DFT results

PET-OMat-S (machine-learned potential) predicts that MgTiPtZn (F-43m) has an average volume per atom of 16 Å³/atom.
r²SCAN+rVV10 predicts that Ti2SbS (R3m) has a density of states within about 0.2 eV of the Fermi energy of 0.636 states/eV per atom and a mean Fermi velocity ⟨v_F⟩ of 3.934 10⁵ m/s.
GW (G₀W₀@PBEsol) gives YAuTe2 (R-3m) a computed direct band gap of 2.117 eV.
PET-OMAD-S (machine-learned potential) predicts that AuCuIn2O4 (P-6m2) (P = 4 GPa) (remark: without LO-TO splitting) has a highest Γ-point phonon frequency of 712 1/cm.
HSE06 predicts that Ga5BN6 (P3m1) has a computed direct band gap of 3.320 eV and a directionally averaged hole effective mass (harmonic mean) of 0.521 m_0.
r2SCAN predicts that BaRaPdO3 (C2/c) has a formation energy of -2.1 eV atom⁻¹.
TPSSh gives InAl2NAs2 (I-4m2) (biaxial ε_∥ = +1%, (001) plane) a computed direct band gap of 0.346 eV.
HISS gives TiTa3Nb4 (P4/mmm) a computed bandgap energy of 0.0 eV.